PBEsol run on LiMgRbTe2 [No. 119] finished: volume = 31 Å³ per atom
SevenNet-0 (machine-learned potential) run on CdH6Rh [No. 148] (remark: doubtful: it relaxed to a cell whose proportions differ from the given one's by over 8%) finished: elastic constant C11 = 102.7 GPa, elastic constant C12 = 64.88 GPa, elastic constant C13 = 56.15 GPa, elastic constant C33 = 128.2 GPa, elastic constant C44 = 9.24 GPa
PBEsol run on Y5Zn3 [No. 193] finished: density = 5.405 g/cm³, mean distance to the nearest neighbour = 3.021 Å, lattice constant a = 8.594 Å, lattice constant c = 6.154 Å, mean distance from the Y site to its first shell of neighbours = 3.041 Å
HSE06 run on BaGd2Se3 [C2/m] finished: net moment = 0.0 μB per atom
LAK run on Hf2N2Zr [No. 160] finished: reflectance at 589 nm = 47.69 %, refractive index at 589 nm = 2.674, extinction coefficient at 589 nm = 2.636, refractive index at 193 nm = 2.445, extinction coefficient at 193 nm = 1.570
PBEsol run on CoPd2Sn [No. 216] finished: density of states within about 0.2 eV of the Fermi level = 1.232 states/eV per atom, mean Fermi velocity = 2.587 10⁵ m/s, spin polarisation near the Fermi level = -64.64 %, largest spin moment on one atom = 1.264 μB
r²SCAN+SOC run on CoMo2Ni [No. 123], constrained to the Mo2RhCo lattice finished: density of states within about 0.2 eV of the Fermi level = 0.813 states/eV per atom, largest spin moment on one atom = 1.466 μB, largest orbital moment on one atom, in size = 0.057 μB
PET-MAD-S 1.6 (machine-learned potential) run on CdPb6STe6 [No. 160], (0001) plane strained biaxially by +1% finished: energy relative to the unstrained cell = 1.226 meV/atom, mean in-plane stress, positive in tension = 0.578 GPa
PBEsol run on BeBr6GeKNa [No. 146], constrained to the KNaBeGeCl6 lattice (remark: doubtful) finished: hole mass (harmonic mean over directions) = 1.850 m_e
r2SCAN run on NiRhTaZn [No. 119], constrained to the TaRhPtZn lattice (remark: doubtful: the average over energy may be far from the value at the Fermi level itself, and can even change the other way) finished: density of states within about 0.2 eV of the Fermi level = 0.642 states/eV per atom, mean Fermi velocity = 1.503 10⁵ m/s
PBEsol run on RhV5Zn2 [No. 115] finished: reflectance at 589 nm = 61.64 %, refractive index at 589 nm = 3.460, extinction coefficient at 589 nm = 4.024, refractive index at 193 nm = 1.026, extinction coefficient at 193 nm = 2.227
MACE-MPA-0 (machine-learned potential) run on Ti3FeAl4 [P4/mmm] finished: elastic constant C44 = 125.2 GPa, Poisson's ratio (Hill average) = 0.269, longitudinal speed of sound in a polycrystal = 7.323 km/s, transverse speed of sound in a polycrystal = 4.117 km/s, elastic Debye temperature = 552.3 K
HSE06 run on tetragonal scheelite bismuth vanadate, (001) plane strained biaxially by +1.6% finished: lattice constant a = 5.191 Å, lattice constant c = 11.44 Å, density = 6.981 g/cm³, mean distance to the nearest neighbour = 1.839 Å, shortest distance from O to its first shell of neighbours = 1.715 Å, longest distance from O to its first shell of neighbours = 1.715 Å [measured: unstrained BiVO4 (pucherite, Pbcn): density = 6.63 g/cm³ (calculated from unit cell, X-ray); unstrained BiVO4 (tetragonal scheelite type, I41/a): a = 5.147, c = 11.722 Å]
HSE06 run on ordered Ni2Sn0.5Si0.5O4 [No. 216], ++−− spin pattern finished: theoretical band gap = 3.4 eV
PBEsol run on Cd2PbS4Sn [No. 47] finished: volume = 22 Å³ per atom
optB88-vdW run on NaHSe [P4mm] finished: mean electron mass = 0.35 electron masses